Simulation summary

HISS gives missing O atom near the interface of amorphous Y2O3 with amorphous SiO2 (a-Y2O3 side, 4.3 Å from interface 1, site with 3 Y nearest neighbors) (remark: one site in one model; a lower structure may be missing; the same calculation in HSE06 missed its lab check) a (+2/+1) charge transition level above the a-Y2O3 VBM of 4.26 eV.
harmonic transition-state theory on r2SCAN+rVV10//rev-vdW-DF2 gives MoO2Cl2(a) → MoOCl2(a) + O(a) on the Mo(321) surface with a preadsorbed aluminum density of 5.4 atoms/nm² (cell cross-section 1.11 nm^2) (remark: the same calculation in rev-vdW-DF2 missed its lab check on clean surfaces' barriers; it may split as it lands; may be too fast, as any rise to the separated fragments isn't counted) a log₁₀ of the forward rate constant k_f (s⁻¹) at 200 °C of 7.9, a log₁₀ of the forward rate constant k_f (s⁻¹) at 300 °C of 8.8 and a log₁₀ of the forward rate constant k_f (s⁻¹) at 400 °C of 9.4.
rev-vdW-DF2 predicts that the reaction Ni(dmap)2* → Ni(CH3N(CH3)CH2C(CH3)O)(dmap)* + H* on Ni/Si-terminated NiSi(111) (dmap: 1-dimethylamino-2-propoxide) (remark: this method puts whole depositions too far uphill) has a reaction energy with each species adsorbed separately of 0.36 eV.
hybrid DFT (HSE06) predicts that a Rh-for-Ge substitution (RhGe) in rutile GeO2 (P42/mnm, tetragonal) (most stable geometry for each charge state) (remark: the supercell may bias an open shell's anisotropy; not checked against measurements) has a sensitivity of the defect formation energy to biaxial tensile strain in the (001) plane, charge state +1, electron chemical potential at the VBM of -34 meV/% and a ∂E_form/∂ε for [100] uniaxial loading with free lateral relaxation, tensile strain positive, charge +1, Fermi energy at the VBM of -9 meV/%.